Simulation summary

HSE06@PBE run on α-LiGaO2 in R-3m, (11-20) surface, 7.3 Å film finished: ionization potential = 7.13 eV
GGA-PBE run on Sn3TiS7Se, V_Sn^{×} (next to 5 S and 1 Se) in a sheet, 36-atom host supercell (remark: doubtful) finished: ionization potential = 5.87 eV
GGA-PBE run on ZnHgTe2(11-20) surface in P3m1, 9.0 Å slab finished: ionization potential = 5.25 eV
GGA-PBE run on GaInAsSb(11-20) surface in R3m, 8.8 Å slab finished: ionization potential = 4.74 eV
HSEsol run on WS2, sheet finished: ionization potential = 6.16 eV
HSE06@PBE run on MoSeS in P-3m1, freestanding sheet, 2 monolayers finished: ionization potential = 5.95 eV
LAK run on MoS2, V_Mo^{×} in a sheet, 36-atom host supercell finished: ionization potential = 6.02 eV
GGA-PBE run on RbMnBr3 in P63/mmc, (10-10) surface, 13.2 Å film finished: ionization potential = 4.67 eV
HSE06+D3(BJ) run on In3AsSb2(100) surface in I-4m2, 6.8 Å slab finished: ionization potential = 4.99 eV
HSE06 run on TiS3 in P21/m, sheet, 1 layer finished: ionization potential = 5.84 eV
PBE0@PBE run on HfSnS4 in Imma, (110) surface, 10.3 Å film finished: ionization potential = 7.23 eV
PBE+D3(BJ) run on Sb2SeSTe in P2/m, freestanding sheet, layer count 1 finished: ionization potential = 5.63 eV
GGA-PBE run on Sc2Sb2SeTe5 in Cm, (010) surface, 6.0 Å film finished: ionization potential = 4.85 eV
PW91 run on CdSiAs2, (11-20) film, about 8 Å thick (on the ordered crystal's own axes), with P for the outermost As finished: ionization potential = 4.94 eV
LDA run on PbFCl-type BaFCl(100) surface, 11.1 Å slab finished: ionization potential = 6.36 eV
SCAN run on In3PAs2 in C2, (100) surface, 12.6 Å film finished: ionization potential = 5.13 eV
LDA run on Ga2In3PAs4(100) surface in Imm2, 8.4 Å slab finished: ionization potential = 5.01 eV
PBE+D3 run on rhombohedral In2O3(0001) surface, 4.8 Å slab finished: ionization potential = 5.71 eV [experimental value: In2O3 (Ia-3): ionisation energy 8.15 eV]
HSE06@PBE run on BaNCSCl in P21/m, (010) surface, 6.9 Å film finished: ionization potential = 6.09 eV
HSE06@PBE run on Mg3SeTe2(10-10) surface in P63mc, 3.9 Å slab finished: ionization potential = 6.20 eV
LDA run on Ca2Zn2S3Se in P3m1, (11-20) surface, 10.4 Å film finished: ionization potential = 5.27 eV
GGA-PBE run on ferroelectric orthorhombic ZrO2(100) surface, 10.6 Å slab finished: ionization potential = 7.08 eV
r²SCAN run on CrBr2Cl, freestanding sheet finished: ionization potential = 6.91 eV
PBE+D3(BJ) run on Sn2MgO3 in C2/m, freestanding sheet, 2 monolayers finished: ionization potential = 4.56 eV
r²SCAN run on zinc blende AlP(110) surface, 5.8 Å slab finished: ionization potential = 5.77 eV
LDA run on Zn2MgO3(11-20) surface in P3m1, 8.0 Å slab finished: ionization potential = 5.90 eV
WC run on Al2AsSb in R3m, (11-20) surface, 10.5 Å film finished: ionization potential = 4.89 eV
LDA run on VAlO4(100) surface in I-4m2, 3.7 Å slab finished: ionization potential = 8.10 eV
LDA run on BN in P-6m2, freestanding sheet, 2 monolayers (remark: doubtful) finished: ionization potential = 6.14 eV
r²SCAN run on MoW2Te3SSe2, freestanding sheet (remark: doubtful) finished: ionization potential = 4.95 eV
GGA-PBEsol run on antifluorite Li2Se(111) surface, 6.9 Å slab finished: ionization potential = 4.69 eV
r²SCAN run on AlLaCaO4(100) surface in I4mm, 3.7 Å slab finished: ionization potential = 4.77 eV